DFT results

When S on Si's site next to a vacancy of Si in diamond cubic Si in Fd-3m (charge +1, spin 1/2, about Cs symmetry, nucleus: Si with 4 Si at 2.34 to 2.38 Å, 5.91 Å from the atom with the most spin, mean of 2 alike) is calculated with r2SCAN on HSE06 geometries, the net spin on the atom (in its Voronoi cell) is 0.026 electrons. When antisite Si on the C sublattice (SiC) in 4H-carborundum (4H polytype, charge +1, spin 1/2, on the quasi-cubic site of C, about C1 symmetry, nucleus: Si with 3 C at 1.85 to 1.87 Å and 1 Si at 2.22 Å, 2.22 Å from the atom with the most spin) is calculated with r2SCAN on HSE06 geometries, the net spin on the atom (in its Voronoi cell) is 0.088 electrons. When N substituting for O (NO) in monoclinic hafnium(IV) oxide in #14 (charge +2, spin 1/2, on the O site with 3 Hf at a mean 2.08 Å, about C1 symmetry, nucleus: Hf with 6 O at 2.05 to 2.23 Å and 1 N at 2.24 Å, 2.24 Å from the atom with the most spin) is calculated with PBEsol on HSE06 geometries, the net spin on the atom (in its Voronoi cell) is -0.003 electrons.